Cs2I5Br (Pm) | DFT-HSE06 | magnetization M: 0.00 μB per atom
Li3AlN2 (Pn-3m, #224) | DFT-r2SCAN | shear modulus G: 128 GPa | modulus of elasticity: 291 GPa